First-principles data

1. orthorhombic ordered Rb0.5K0.5Te (Pmc2_1): r2SCAN+rVV10 total magnetic moment per atom 0.00 μ_B/atom
2. Mg3Al2Ge3 (Pnma): r²SCAN total magnetic moment per atom 0.00 μ_B/atom
3. hexagonal BaCa2Ga2Al3 (P6_3/mmc): r2SCAN+rVV10 total magnetic moment per atom 0.00 μ_B/atom
4. Ta3Ga (Cmcm): r²SCAN total magnetic moment per atom 0.00 μ_B/atom
5. Li3Ca2SbO6 (C2/m): HSE06 total magnetic moment per atom 0.00 μ_B/atom
6. tetragonal ThOSe (P4/nmm): r²SCAN total magnetic moment per atom 0.00 μ_B/atom
7. AgC3ON3 (Pbca): r2SCAN+rVV10 total magnetic moment per atom 0.00 μ_B/atom
8. monoclinic Sr4AlSn5O16 (Cm): r²SCAN (remark: the magnetic order is undecided) total magnetic moment per atom 0.04 μ_B/atom
9. orthorhombic Y4AsTe3 (Cmmm): GGA-PBEsol total magnetic moment per atom 0.00 μ_B/atom
10. rhombohedral LiSnP (R-3m): r2SCAN+rVV10 total magnetic moment per atom 0.00 μ_B/atom
11. triclinic Ga7Ta8TcF48 (P1): r²SCAN (remark: the magnetic order is undecided) total magnetic moment per atom 0.06 μ_B/atom
12. orthorhombic MgHg2Se2S (Cmc2_1): r²SCAN total magnetic moment per atom 0.00 μ_B/atom